Computed values

amorphous oxide with a metal composition of In:Ga:Zn = 3:2:1, O atom (bonded to 2 In and 1 Zn; 2.95 Å from the defect) at an O vacancy holding one H (charge -1; as H on metal; the missing O was bonded to 3 In; nearest metals In at 1.9 Å, In at 2.0 Å, In at 2.4 Å, In at 3.0 Å and Ga at 3.5 Å) by r²SCAN (remark: such values missed their lab check; a learned potential made the glass; metals trap two of the electrons, and in HSE06 such forms are almost never as stable as charge +1) → C_Q(¹⁷O) 4.37 MHz, ηQ 0.21
amorphous oxide of In and Ga in the atomic ratio 2:1, O atom (bonded to 2 In and 2 Ga; 3.95 Å from the defect) at interstitial H (charge +1; as a hydroxyl; nearest metals Ga at 2.5 Å, In at 2.7 Å, In at 2.8 Å, Ga at 3.1 Å and In at 3.1 Å) by HSE06 on r2SCAN geometries (remark: such values missed their lab check; a learned potential made the glass; includes a lasting rearrangement of the glass) → C_Q(¹⁷O) 1.33 MHz
amorphous oxide of In and Zn in the atomic ratio 1:5, O atom (bonded to 4 Zn at 1.95 to 2.07 Å), defect-free, quenched sample 6 by LAK on r2SCAN geometries (remark: such values missed their lab check; a learned potential made the glass) → C_Q(¹⁷O) -4.17 MHz
amorphous Ga-Zn oxide (Ga:Zn = 5:1), O atom (bonded to 3 Ga at 1.85 to 1.98 Å), defect-free, quenched sample 4 by LAK on r2SCAN geometries (remark: such values missed their lab check; a learned potential made the glass) → C_Q(¹⁷O) 5.75 MHz
amorphous oxide of In and Zn in the atomic ratio 1:3, O atom (bonded to 3 Zn; 3.11 Å from the defect) at an O vacancy (charge +2; the missing O was bonded to 2 In and 1 Zn; nearest metals In at 2.4 Å, In at 2.4 Å, Zn at 2.7 Å, Zn at 3.0 Å and Zn at 3.4 Å) by HSE06 on r2SCAN geometries (remark: such values missed their lab check; a learned potential made the glass) → C_Q(¹⁷O) 4.90 MHz
amorphous oxide with a metal composition of In:Ga:Zn = 2:1:2, O atom (bonded to 1 In, 1 Ga and 1 Zn at 1.80 to 2.10 Å), defect-free, quenched sample 5 by r2SCAN with semicore states (remark: such values missed their lab check; a learned potential made the glass; the sign means little, as η is near 1) → C_Q(¹⁷O) -3.45 MHz
amorphous oxide with a metal composition of In:Ga:Zn = 1:3:6, O atom (bonded to 1 In and 2 Zn; 2.85 Å from the defect) at an O vacancy (charge 0; the missing O was bonded to 4 Zn; nearest metals Zn at 1.6 Å, Zn at 1.8 Å, Zn at 1.9 Å, Zn at 2.6 Å and Ga at 3.5 Å) by LAK on r2SCAN geometries (remark: such values missed their lab check; a learned potential made the glass) → C_Q(¹⁷O) 4.33 MHz
amorphous In-Ga-Zn oxide (In:Ga:Zn = 1:4:1), O atom (bonded to 1 In, 2 Ga and 1 Zn; 3.63 Å from the defect) at an O vacancy (charge 0; the missing O was bonded to 1 In, 1 Ga and 1 Zn; nearest metals In at 2.3 Å, Zn at 2.3 Å, Ga at 2.6 Å, Ga at 2.6 Å and Zn at 3.2 Å) by LAK on r2SCAN geometries (remark: such values missed their lab check; a learned potential made the glass; it may ionize in a larger cell; includes a lasting rearrangement of the glass) → C_Q(¹⁷O) 3.57 MHz
amorphous oxide with a metal composition of In:Ga:Zn = 2:3:1, O atom (bonded to 3 In and 1 Ga at 1.97 to 2.49 Å), defect-free, quenched sample 7 by r2SCAN with semicore states (remark: such values missed their lab check; a learned potential made the glass) → C_Q(¹⁷O) -2.09 MHz
amorphous Ga-Zn oxide (Ga:Zn = 2:1), O atom (bonded to 3 Ga and 1 Zn; 2.44 Å from the defect) at an O vacancy holding one H (charge -1; as H on metal; the missing O was bonded to 3 Ga; nearest metals Ga at 1.7 Å, Ga at 1.8 Å, Ga at 2.2 Å, Zn at 2.9 Å and Ga at 3.1 Å) by LAK on r2SCAN geometries (remark: such values missed their lab check; a learned potential made the glass; metals trap two of the electrons) → C_Q(¹⁷O) -2.56 MHz
amorphous oxide with a metal composition of In:Ga:Zn = 1:2:1, O atom (bonded to 3 Ga; 2.74 Å from the defect) at an O vacancy with one H 3.9 Å away (charge -1; as H on metal; the missing O was bonded to 2 Ga and 1 Zn; the metals nearest to the vacant site are Ga at 1.3 Å, Ga at 2.1 Å, In at 2.1 Å, Ga at 3.3 Å and Ga at 3.4 Å) by HSE06 on r2SCAN geometries (remark: such values missed their lab check; a learned potential made the glass; metals trap two of the electrons, and in HSE06 such forms are almost never as stable as charge +1) → C_Q(¹⁷O) 4.87 MHz
amorphous oxide with a metal composition of In:Ga:Zn = 4:2:3, O atom (neighbours Zn at 1.90 Å (which has 4 O), Zn at 1.95 Å (4 O), In at 2.20 Å (5 O), In at 2.32 Å (6 O); 2.52 Å from the defect) at an O vacancy with one H 3.4 Å away (charge -1; as H on metal; the missing O was bonded to 1 In, 1 Ga and 2 Zn; the metals nearest to the vacant site are In at 1.4 Å, In at 2.1 Å, In at 2.1 Å, Zn at 3.0 Å and Ga at 3.4 Å) by r²SCAN (remark: such values missed their lab check; a learned potential made the glass; metals trap two of the electrons, and in HSE06 such forms are almost never as stable as charge +1) → C_Q(¹⁷O) -1.79 MHz, ηQ 0.30
amorphous oxide with a metal composition of In:Ga:Zn = 4:1:1, O atom (bonded to 4 In; to 3 In without the defect; 3.51 Å from the defect) at an O vacancy (charge 0; the missing O was bonded to 3 In; nearest metals In at 1.5 Å, In at 2.3 Å, In at 2.8 Å, In at 3.8 Å and In at 3.9 Å) by LAK on r2SCAN geometries (remark: such values missed their lab check; a learned potential made the glass; includes a lasting rearrangement of the glass) → C_Q(¹⁷O) 2.88 MHz
amorphous oxide of In and Zn in the atomic ratio 2:1, O atom (bonded to 3 In and 1 Zn; 3.63 Å from the defect) at an O vacancy (charge +2; the missing O was bonded to 4 In; nearest metals In at 2.4 Å, In at 2.4 Å, In at 2.7 Å, In at 2.9 Å and Zn at 3.6 Å) by r²SCAN (remark: such values missed their lab check; a learned potential made the glass) → C_Q(¹⁷O) -1.80 MHz, ηQ 0.65
amorphous Ga2O3, O atom (bonded to 3 Ga; 3.50 Å from the defect) at interstitial H (charge -1; as a hydroxyl; nearest metals Ga at 2.5 Å, Ga at 2.6 Å, Ga at 3.1 Å, Ga at 3.1 Å and Ga at 3.2 Å) by LAK on r2SCAN geometries (remark: such values missed their lab check; a learned potential made the glass; metals trap two of the electrons; includes a lasting rearrangement of the glass) → C_Q(¹⁷O) 5.06 MHz
amorphous oxide of In and Ga in the atomic ratio 1:2, O atom (bonded to 1 In and 2 Ga at 1.88 to 2.08 Å), defect-free, quenched sample 8 by LAK on r2SCAN geometries (remark: such values missed their lab check; a learned potential made the glass) → C_Q(¹⁷O) 4.44 MHz
amorphous oxide with a metal composition of In:Ga:Zn = 2:1:3, O atom (bonded to 1 In, 1 Ga and 1 Zn; 3.85 Å from the defect) at interstitial H (charge +1; as a hydroxyl; nearest metals Ga at 2.2 Å, Zn at 2.4 Å, Zn at 2.6 Å, Ga at 2.9 Å and In at 2.9 Å) by LAK on r2SCAN geometries (remark: such values missed their lab check; a learned potential made the glass) → C_Q(¹⁷O) 5.57 MHz
amorphous oxide of In and Ga in the atomic ratio 3:1, O atom (bonded to 3 In and 1 Ga at 1.97 to 2.29 Å), defect-free, quenched sample 7 by r2SCAN with semicore states (remark: such values missed their lab check; a learned potential made the glass) → C_Q(¹⁷O) 2.72 MHz
amorphous oxide of In and Ga in the atomic ratio 1:5, O atom (bonded to 1 In and 2 Ga at 1.80 to 2.07 Å), defect-free, quenched sample 8 by LAK on r2SCAN geometries (remark: such values missed their lab check; a learned potential made the glass) → C_Q(¹⁷O) 4.59 MHz
amorphous In-Ga-Zn oxide (In:Ga:Zn = 3:1:1), O atom (bonded to 2 In and 1 Ga; 3.23 Å from the defect) at an O vacancy with one H 3.6 Å away (charge -1; as H on metal; the missing O was bonded to 3 In; the metals nearest to the vacant site are Ga at 1.7 Å, In at 1.7 Å, In at 2.3 Å, In at 3.1 Å and In at 3.1 Å) by r²SCAN (remark: such values missed their lab check; a learned potential made the glass; it may ionize in a larger cell; metals trap two of the electrons, and in HSE06 such forms are almost never as stable as charge +1) → C_Q(¹⁷O) 5.96 MHz, ηQ 0.21
amorphous In-Zn oxide (In:Zn = 5:1), O atom (bonded to 4 In; 3.56 Å from the defect) at interstitial H (charge +1; as a hydroxyl; nearest metals Zn at 2.5 Å, In at 2.6 Å, In at 2.7 Å, In at 2.9 Å and In at 3.1 Å) by LAK on r2SCAN geometries (remark: such values missed their lab check; a learned potential made the glass) → C_Q(¹⁷O) 1.90 MHz
amorphous oxide with a metal composition of In:Ga:Zn = 5:1:6, O atom (bonded to 1 In and 3 Zn; 3.77 Å from the defect) at an O vacancy with one H 2.6 Å away (charge -1; as H on metal; the missing O was bonded to 2 In and 2 Zn; the metals nearest to the vacant site are In at 1.6 Å, In at 1.9 Å, Zn at 2.6 Å, Zn at 2.7 Å and Zn at 2.9 Å) by LAK on r2SCAN geometries (remark: such values missed their lab check; a learned potential made the glass; it may ionize in a larger cell; metals trap two of the electrons, and in HSE06 such forms are almost never as stable as charge +1) → C_Q(¹⁷O) -3.21 MHz
amorphous In-Ga-Zn oxide (In:Ga:Zn = 1:1:2), O atom (bonded to 2 Ga and 1 Zn; 3.12 Å from the defect) at interstitial H (charge -1; as H on metal; nearest metals Zn at 1.7 Å, Ga at 1.7 Å, Zn at 2.6 Å, Ga at 3.2 Å and In at 3.3 Å) by LAK on r2SCAN geometries (remark: such values missed their lab check; a learned potential made the glass; usually not the lowest form at this charge; includes a lasting rearrangement of the glass; the sign means little, as η is near 1) → C_Q(¹⁷O) -2.91 MHz
amorphous oxide with a metal composition of In:Ga:Zn = 1:1:4, O atom (bonded to 1 Ga and 3 Zn at 1.82 to 2.08 Å), defect-free, quenched sample 5 by r2SCAN with semicore states (remark: such values missed their lab check; a learned potential made the glass) → C_Q(¹⁷O) -2.54 MHz
amorphous Ga-Zn oxide (Ga:Zn = 1:5), O atom (bonded to 1 Ga and 3 Zn; 2.93 Å from the defect) at interstitial H (charge -1; as a hydroxyl; nearest metals Zn at 2.3 Å, Zn at 2.3 Å, Zn at 2.4 Å, Zn at 2.4 Å and Zn at 2.5 Å) by HSE06 on r2SCAN geometries (remark: such values missed their lab check; a learned potential made the glass; it may ionize in a larger cell; metals trap two of the electrons, and in HSE06 such forms are almost never as stable as charge +1; includes a lasting rearrangement of the glass) → C_Q(¹⁷O) 2.79 MHz
amorphous oxide with a metal composition of In:Ga:Zn = 1:3:2, O atom (bonded to 2 Ga and 2 Zn; 3.50 Å from the defect) at interstitial H (charge +1; as a hydroxyl; nearest metals Zn at 2.2 Å, Zn at 2.4 Å, In at 2.6 Å, Zn at 2.6 Å and Ga at 2.9 Å) by LAK on r2SCAN geometries (remark: such values missed their lab check; a learned potential made the glass) → C_Q(¹⁷O) -2.03 MHz
amorphous In-Zn oxide (In:Zn = 1:2), O atom (bonded to 1 In and 3 Zn; 2.51 Å from the defect) at an O vacancy holding two H (charge +2; as one H on metal and a hydroxyl; the missing O was bonded to 1 In and 3 Zn; nearest metals Zn at 1.7 Å, In at 1.9 Å, Zn at 2.2 Å, Zn at 2.7 Å and In at 3.3 Å) by LAK on r2SCAN geometries (remark: such values missed their lab check; a learned potential made the glass) → C_Q(¹⁷O) -1.81 MHz
amorphous Ga-Zn oxide (Ga:Zn = 1:1), O atom (of a hydroxyl; neighbours Ga at 1.86 Å (which has 4 O), Zn at 1.95 Å (4 O); H at 0.973 Å; 0.97 Å from the defect) at interstitial H (charge +1; as a hydroxyl; nearest metals Ga at 2.4 Å, Zn at 2.6 Å, Zn at 2.9 Å, Ga at 3.2 Å and Zn at 3.2 Å) by HSE06 on r2SCAN geometries (remark: such values missed their lab check; a learned potential made the glass; includes a lasting rearrangement of the glass) → C_Q(¹⁷O) 7.53 MHz, ηQ 0.75
amorphous In-Ga oxide (In:Ga = 1:1), O atom (bonded to 2 In and 1 Ga; 3.28 Å from the defect) at an O vacancy with one H 2.6 Å away (charge -1; as H on metal; the missing O was bonded to 2 In and 1 Ga; the metals nearest to the vacant site are Ga at 1.6 Å, In at 1.9 Å, In at 2.0 Å, Ga at 3.6 Å and In at 3.7 Å) by r²SCAN (remark: such values missed their lab check; a learned potential made the glass; metals trap two of the electrons, and in HSE06 such forms are almost never as stable as charge +1) → C_Q(¹⁷O) 4.26 MHz, ηQ 0.79
reduced-density amorphous InGaZnO4 (ρ = 5.53 g cm⁻³), O atom (bonded to 3 In and 1 Zn; 2.69 Å from the defect) at an O vacancy holding two H (charge 0; as two H on metals; the missing O was bonded to 3 In and 1 Ga; nearest metals Ga at 1.9 Å, In at 2.3 Å, In at 2.4 Å, In at 2.8 Å and Zn at 3.3 Å) by HSE06 on r2SCAN geometries (remark: such values missed their lab check; a learned potential made the glass; includes a lasting rearrangement of the glass) → C_Q(¹⁷O) 3.51 MHz
amorphous oxide with a metal composition of In:Ga:Zn = 5:1:3, O atom (bonded to 3 In and 1 Zn; 3.71 Å from the defect) at interstitial H (charge -1; as H on metal; nearest metals Zn at 1.7 Å, In at 1.9 Å, In at 2.7 Å, In at 3.3 Å and Ga at 3.3 Å) by HSE06 on r2SCAN geometries (remark: such values missed their lab check; a learned potential made the glass; usually not the lowest form at this charge) → C_Q(¹⁷O) 1.98 MHz